Crystal	Space group	Case	Theory	Remark	Result
K2TiSnO6	P4mm	In_Sn defect, 1 of 4 replaced	r²SCAN	doubtful	near-Fermi-level density of states (DOS, window half-width ≈ 0.4 eV) 0.357 states/eV per atom; total magnetization of the cell 9 μ_B; largest on-site spin moment 0.577 μ_B
TaW7	P-4m2	neutral V_W defect (site 1 of 3), periodic cell with 32 atoms	SOGGA11	-	near-Fermi-level density of states (DOS, window half-width ≈ 0.4 eV) 0.640 states/eV per atom